Computed values

crystal; case; functional; remark; parent-crystal ΔE vs. bulk monoclinic (P21/c) [meV per cation]
free-standing ZrO₂ slab (parent phase: tetragonal P42/nmc, orientation: (112), cation layers: 5); indexed on a 3.6 × 3.6 × 5.2 Å cell, bare, held to its symmetry; r2SCAN+rVV10; not checked against measurements; 60.9
free-standing Hf₀.₅Zr₀.₅O₂ slab (parent phase: tetragonal P42/nmc, orientation: (110), cation layers: 3); indexed on a 3.6 × 3.6 × 5.2 Å cell, Hf and Zr in alternate planes, bare; r2SCAN on r2SCAN+rVV10 geometries; not checked against measurements; 114.1
a free-standing (101) film of 5 cation layers cut from polar orthorhombic (Pmn21) HfO2; indexed on a 3.4 × 5.1 × 3.8 Å cell, bare, faces named by its polarization as cut; LDA on r2SCAN+rVV10 geometries; not checked against measurements; 101.0